First-principles data

Compound	Symmetry	Method	Surface energy per unit area [J/m²]
thallium iridate (10-10) surface	P3_121, trigonal	r2SCAN	1.21
Fe4ZrP2 (221) surface	P4_2/mnm, tetragonal	r2SCAN	1.79
Ac6RbP5Te2 (0001) surface	R-3m, rhombohedral	r2SCAN	0.41
CrB-type AlZr (041) surface	-	r2SCAN	1.95